- tetragonal Co1 Ni1 Pt2 (No. 123): r²SCAN plasma frequency 6.42 eV, RMS Fermi velocity 5.39 ×10⁵ m/s, ρ0 × λ 7.93 ×10⁻¹⁶ Ω m², minimum plasma frequency 6.01 eV, ωp,max 6.61 eV, resistivity × MFP along the best axis 7.41 ×10⁻¹⁶ Ω m²
- CsCl-type TmCd: r²SCAN absorption cross section per unit volume of a small sphere in water from 400 to 700 nm 19 μm²/μm³, absorption cross section per unit volume of a small sphere in water from 700 to 1350 nm 6.3 μm²/μm³